## ordered Cd0.8Zn0.2Te (space group Cm, #8), (010) surface plane, 4.5 Å thick film
HSE06 hybrid DFT results
CBM depth below vacuum: 3.07 eV

## NbMoWPt2Si6 (space group Cm, #8)
HSE12s results
density of states N(E) averaged over approximately EF ± 0.4 eV: 0.353 states/eV per atom
mixing enthalpy with respect to Cm NbMo2Pt2Si6 and Cm NbW2Pt2Si6: 0.849 meV per atom

## Ba8IrO2 (space group P-1), neutral Ba vacancy (4-fold site), 33-atom cell
HSE06 hybrid DFT results
density of states N(E) averaged over approximately EF ± 0.4 eV: 0.702 states/eV per atom

## MgZr3N (space group Cmcm, #63), neutral Zr(Mg), periodic cell with 30 atoms
r2SCAN meta-GGA results
density of states N(E) averaged over approximately EF ± 0.4 eV: 0.621 states/eV per atom

## Co2Pt3NiCu2 (space group P-1, #2)
DFT (PBEsol) results
a-axis length: 2.663 Å
lattice constant b: 4.440 Å
cell length c: 9.091 Å
mass per unit volume: 14.64 g/cm³
average distance from each atom to its closest neighbor: 2.520 Å
mean separation ⟨d⟩ between copper and its 12 closest neighbors: 2.657 Å

## Sr6Rh2Ag (space group P-31m, #162)
DFT (PBEsol) results
minimum optical phonon frequency ω_min at the Γ point (imaginary modes negative): 46.47 cm-1

## Ag2MoBr6 (space group R-3)
r²SCAN+rVV10 results
V/N: 26.9 Å³ per atom

## La4Pd2Sn5 (space group C2/m, #12)
PET-OMAD-S (machine-learned potential) results
remark: without LO-TO splitting
maximum zone-center phonon frequency (no LO-TO splitting): 182 cm-1

## KICl2 (space group P63/mmc)
SCAN+rVV10 results
harmonic mean of the directional hole effective masses: 1.890 m₀

## Lu3Sc3Al2N (space group Fmm2, #42)
DFT (PBEsol) results
heat of formation: -0.66 eV/atom

## Zn5Pb3Si4 (space group P-43m, #215)
WC results
heat of formation: 0.34 eV/atom

## cubic CaSiO3 perovskite (space group Pm-3m), Sr substituting for Ca, 12.5% Sr
GW (G0W0@HSE06) results
calculated largest energy gap near the Fermi level: 6.808 eV
calculated HOMO-LUMO gap: 6.808 eV